Computed values

| crystal | symmetry | method | formation energy per atom [eV/atom] |
|---|---|---|---|
| orthorhombic SrZn₂Al₄ | Cmmm, No. 65 | r²SCAN | -0.20 |
| rhombohedral Y₄Zn₂InAl | R3̄m, No. 166 | r²SCAN | -0.47 |
| monoclinic barium platinate | C2/m, No. 12 | r²SCAN | -1.71 |
| monoclinic Ca₃In₂Cl₈ | C2/m, No. 12 | r2SCAN+rVV10 | -2.21 |
| cubic Y₆ScTe₈ | Fm3̄m, No. 225 | r2SCAN+rVV10 | -1.59 |
| monoclinic K₂LiMnO₄ | C2/m, No. 12 | r2SCAN+U | -1.89 |
| tetragonal ZrNiBC | P4/nmm, No. 129 | r²SCAN | -0.70 |
| orthorhombic AgZrF₅ | Immm, No. 71 | r²SCAN | -3.16 |
| monoclinic Ag₂CuCoF₆ | P2₁/c, No. 14 | r2SCAN+U | -1.73 |
| monoclinic RbTlGeOSe₂ | C2/m, No. 12 | r2SCAN+rVV10 | -1.07 |
| hexagonal Gd₃Mg₃PtGe₂ | P6̄2m, No. 189 | r²SCAN | -0.87 |
| CsZnBe2F8 | R-3 | r²SCAN | -2.90 |
| tetragonal BaCuCm₂O₅ | P4/mbm, No. 127 | r2SCAN+U | -2.87 |
| rhombohedral Zn₇Ga₁₂Al | R3̄, No. 148 | r²SCAN | 0.11 |
| Mg3Au4Zn | P4/mmm | r²SCAN | -0.52 |
| MgFeF4 | C2/c | r2SCAN+U | -3.14 |
| monoclinic Rh₃CuB₂ | C2/m, No. 12 | r²SCAN | -0.25 |
| Ca4La | R-3m | r²SCAN | 0.02 |
| tetragonal Sr₂AgIn₇ | P4̄m2, No. 115 | r²SCAN | -0.40 |
| Ta11Nb | Cmmm | r²SCAN | 0.00 |
| orthorhombic CsRbZnF₅ | Pmmm, No. 47 | r²SCAN | -2.55 |
| tetragonal Sr₂PdZn₄Ge₃ | P4̄m2, No. 115 | r²SCAN | -0.47 |
| CoRh3 | Pm-3m | r²SCAN | 0.02 |
| cubic Ca₃Ru₄Ga₄ | I4̄3m, No. 217 | r²SCAN | -0.38 |